Computed values

| Formula | Space group | Theory | Formation energy [eV/atom] |
|---|---|---|---|
| Al5 Ca2 F19 | #11 | r2SCAN | -3.94 |
| Bi1 Ni2 O6 Ti1 | #148 | r2SCAN+U+rVV10 | -1.82 |